compound; space group; system; method; remark; result
In3Te; Imma; dilute Mn solute; r2SCAN+rVV10; "it replaces In; with a chemical potential of 0.0 eV for the replaced atom"; E_sol relative to the pure solute element 0.30 eV
Ni4Sn2Sr; I4/mcm, no. 140; isolated Al impurity; DFT (r2SCAN); "it replaces Sn; with a chemical potential of -0.54 eV for the replaced atom"; E_sol relative to the pure solute element -0.72 eV
ZrSi2-type hafnium digermanide; -; dilute B_Ge; DFT (r2SCAN); with a chemical potential of -0.06 eV for the replaced atom; E_sol relative to the pure solute element 0.56 eV
Ir3Si4; Pnma, no. 62; dilute B_Si; DFT (r2SCAN); with a chemical potential of -0.45 eV for the replaced atom; E_sol relative to the pure solute element 0.35 eV
FeB-type TiSi; Pnma; dilute Mg solute; DFT (r2SCAN); "it replaces Ti; with a chemical potential of -1.54 eV for the replaced atom"; E_sol relative to the pure solute element 0.88 eV
GaHfRh; P-62m, no. 189; isolated In impurity; DFT (r2SCAN); "it replaces Ga; with a chemical potential of -0.73 eV for the replaced atom"; E_sol relative to the pure solute element -0.23 eV
B2Mg2NiRh5; P4/mbm, no. 127; isolated Co impurity; DFT (r2SCAN); "it replaces Ni; with a chemical potential of -0.33 eV for the replaced atom"; E_sol relative to the pure solute element -0.61 eV
ditungsten carbide (W2C); Pbcn, no. 60; isolated Pt impurity; DFT (r2SCAN); "it replaces W; with a chemical potential of 0.0 eV for the replaced atom"; E_sol relative to the pure solute element 1.58 eV
titanium nitride (TiN); -; isolated Mo impurity; DFT (r2SCAN); "it replaces Ti; with a chemical potential of -2.86 eV for the replaced atom"; E_sol relative to the pure solute element 0.36 eV
B20 CoSi; P213; dilute Pd solute; DFT (r2SCAN); "it replaces Co; with a chemical potential of -0.71 eV for the replaced atom"; E_sol relative to the pure solute element -0.01 eV
NiPdSi2; P21/m, no. 11; dilute B_Si; DFT (r2SCAN); with a chemical potential of -0.09 eV for the replaced atom; E_sol relative to the pure solute element 1.38 eV
C16 copper dialuminide; -; isolated Mo impurity; DFT (r2SCAN); "it replaces Al; with a chemical potential of 0.0 eV for the replaced atom"; E_sol relative to the pure solute element 0.65 eV
AgMgY; P-62m, no. 189; isolated Cu impurity; DFT (r2SCAN); "it replaces Ag; with a chemical potential of -0.63 eV for the replaced atom"; E_sol relative to the pure solute element -0.38 eV
palladium (Pd); -; isolated P impurity; DFT (r2SCAN); it replaces Pd; "E_sol relative to the pure solute element -0.64 eV; enthalpy of solution at saturation 1.67 eV; volume change -3.3 Å³ per solute atom"
NiScSn; P-62m, no. 189; isolated Al impurity; DFT (r2SCAN); "it replaces Sn; with a chemical potential of -0.47 eV for the replaced atom"; E_sol relative to the pure solute element -0.53 eV
eta2-AlCu; -; isolated Ge impurity; DFT (r2SCAN); "it replaces Al; with a chemical potential of -0.26 eV for the replaced atom"; E_sol relative to the pure solute element 0.65 eV